DFT results

When the IrAl(110)/O-terminated α-quartz SiO$_{2}$(0001) coincidence interface with S substituted on Al sites (1 solute per 1.27 nm², 10:6 surface unit cell match, twist angle 0°, SiO$_{2}$ strain 1.4% and -0.6%) is calculated with RPBE (remark: not checked against measurements; an idealized interface, with no sites tried inside the SiO2; the partner has distorted; the solute relaxes over 1 Å off that site), the segregation energy from a substitutional site in bulk IrAl (negative if bound) (most stable site) is -2.58 eV.

When magnesium atom replacing iridium at the Σ3 [1$\bar{1}$0](112) symmetric tilt grain boundary in IrAl of CsCl type (1 solute atom per 0.88 nm²) is calculated with RPBE (remark: not checked against measurements), the segregation energy from a substitutional site in bulk IrAl (negative if bound) (most stable site) is -0.81 eV.